HSE06-D3(BJ) on r2SCAN+rVV10 geometries predicts that a bilayer of GaSe-type GaInS2 (S-In-Ga-S from the bottom) on SnSe2 in AbC CbbC stacking (anion positions in capital letters, lowest plane first, strained to remove the lattice mismatch) (remark: not checked against measurements; sensitive to the layer spacing, which this method didn't relax) has an energy relative to AbC AccA stacking of 110.28 meV per unit cell.